| Compound | Symmetry | Theory | Remark | Density of states within about 0.4 eV of the Fermi energy [states/eV per atom] |
|---|---|---|---|---|
| In₄NAs₃ | No. 25 | hybrid DFT (HSE06) | - | 0.029 |
| Hf₂TaNbGe₂ | No. 71 | DFT-PBEsol | doubtful: it relaxed to a cell whose proportions differ from the given one's by over 8% | 0.482 |